First-principles data

Pt(C₂O₄)₂²⁻ (aq), square planar, singlet, ligand bound by 4 carboxyl O; ligand, in any protonation state: oxalate by ωB97M-V/SMD//B3LYP-D4 with no outer waters -> intrinsic atomic orbital charge on Pt 0.88 e, mean intrinsic atomic orbital charge per oxalate ligand -1.44 e